DFT results

Q: What does r2SCAN give for a Zn atom (bonded to 4 O; 3.29 Å from the defect) at an O vacancy holding two H (charge 0; as two H on metals; the missing O was bonded to 2 In, 1 Ga and 1 Zn; nearest metals Zn at 2.0 Å, Ga at 2.4 Å, In at 2.5 Å, In at 2.5 Å and Ga at 3.3 Å) in amorphous InGaZnO4 of low density (4.75 g/cm³) (remark: such values missed their lab check; a learned potential made the glass)?
A: The QCC C_Q for Zn-67 is 31.8 MHz and the η_Q is 0.39.